bare RuAl(110) surface, ordered monolayer of the phosphonic acid C12H11O3P (R-PO(OH)2 → RPO3H* + ½ H2, R = biphenyl-4-yl), molecules packed at 3.19 per nm², 2 to a cell / rev-vdW-DF2 (remark: not checked against measurements; r2SCAN+rVV10's magnetism here may be an artefact) / reaction energy per molecule (from the uncoated surface and the gas, negative if favourable): -2.57 eV / reaction energy per area (from the uncoated surface and the gas, negative if favourable): -8.2 eV/nm² / work function of the uncoated surface: 4.95 eV
rutile TiO2, clean (110) surface, ordered monolayer of the phosphonic acid C18H39O3P (R-PO(OH)2 → RPO3H* + H*, R = octadecyl, H* on a surface anion), molecules packed at 2.61 per nm², 1 to a cell / optB88-vdW on rev-vdW-DF2 geometries (remark: not checked against measurements; sensitive to the slab's thickness) / reaction energy per molecule (from the uncoated surface and the gas, negative if favourable): -4.73 eV
uncoated beta-Ga2O3(010), ordered monolayer of the sulfonic acid C4H10O3S (R-SO3H → RSO3* + H*, R = butyl, H* on a surface anion), molecules packed at 1.46 per nm², 1 to a cell / optB88-vdW on rev-vdW-DF2 geometries (remark: not checked against measurements; the uncoated surface has a lower, rebuilt form) / reaction energy per molecule (from the uncoated surface and the gas, negative if favourable): -3.93 eV
bare AlN(10-10) surface, ordered monolayer of the phosphonic acid C7H9O3P (R-PO(OH)2 → RPO3H* + H*, R = benzyl, H* on a surface anion), molecules packed at 3.24 per nm², 1 to a cell / optB88-vdW on rev-vdW-DF2 geometries (remark: not checked against measurements; protons moved, so the layer isn't quite the equation's product) / reaction energy per molecule (from the uncoated surface and the gas, negative if favourable): -7.25 eV
bare tetragonal SrTiO3(001), TiO2-ended, ordered monolayer of the carboxylic acid C9H18O2 (R-COOH → RCOO* + H*, R = octyl, H* on a surface anion), molecules packed at 4.95 per nm², 3 to a cell / rev-vdW-DF2 (remark: not checked against measurements) / reaction energy per molecule (from the uncoated surface and the gas, negative if favourable): -2.33 eV / reaction energy per area (from the uncoated surface and the gas, negative if favourable): -11.6 eV/nm²
bare wurtzite ZnO(10-10), ordered monolayer of the amine C12H27N (R-NH2 → RNH2*, R = dodecyl), 3.98 molecules per nm², 2 per cell / BEEF-vdW on rev-vdW-DF2 geometries (remark: not checked against measurements) / reaction energy per molecule (from the uncoated surface and the gas, negative if favourable): -1.78 eV
bare Ag(111), ordered monolayer of the thiol C11H22S (R-SH → RS* + ½ H2, R = undec-10-enyl), 5.56 molecules per nm², 2 per cell / optB88-vdW on rev-vdW-DF2 geometries (remark: not checked against measurements; without the metal adatoms that real thiolates bind) / reaction energy per molecule (from the uncoated surface and the gas, negative if favourable): -1.80 eV
rutile SnO2, clean (110) surface, ordered monolayer of the phosphonic acid C2H7O3P (R-PO(OH)2 → RPO3H* + H*, R = ethyl, H* on a surface anion), molecules packed at 2.33 per nm², 1 to a cell / rev-vdW-DF2 (remark: not checked against measurements; sensitive to the slab's thickness; protons moved, so the layer isn't quite the equation's product) / reaction energy per molecule (from the uncoated surface and the gas, negative if favourable): -3.84 eV / reaction energy per area (from the uncoated surface and the gas, negative if favourable): -8.9 eV/nm²
pristine Au(111), ordered monolayer of the sulfonic acid C6H6O3S (R-SO3H → RSO3* + ½ H2, R = phenyl), molecules packed at 4.58 per nm², 2 to a cell / r2SCAN+rVV10 on rev-vdW-DF2 geometries (remark: not checked against measurements; without the herringbone reconstruction) / reaction energy per molecule (from the uncoated surface and the gas, negative if favourable): -0.73 eV / work function of the uncoated surface: 5.29 eV
bare Ir(111), ordered monolayer of the carboxylic acid C8H8O2 (R-COOH → RCOO* + ½ H2, R = benzyl), 4.49 molecules per nm², 2 per cell / optB88-vdW on rev-vdW-DF2 geometries (remark: not checked against measurements; a thicker slab probably binds a little more strongly) / reaction energy per molecule (from the uncoated surface and the gas, negative if favourable): -1.34 eV
pristine Rh(111), ordered monolayer of the carboxylic acid C13H23F3O2 (R-COOH → RCOO* + ½ H2, R = 12,12,12-trifluorododecyl), molecules packed at 4.02 per nm², 1 to a cell / rev-vdW-DF2 (remark: not checked against measurements) / reaction energy per molecule (from the uncoated surface and the gas, negative if favourable): -1.86 eV / reaction energy per area (from the uncoated surface and the gas, negative if favourable): -7.5 eV/nm² / work function of the uncoated surface: 5.47 eV
bare WC(0001), ending in W, ordered monolayer of the thiol C8H18S (R-SH → RS* + ½ H2, R = octyl), molecules packed at 3.9 per nm², 2 to a cell / BEEF-vdW on rev-vdW-DF2 geometries (remark: not checked against measurements) / reaction energy per molecule (from the uncoated surface and the gas, negative if favourable): -2.61 eV / work function of the uncoated surface: 5.11 eV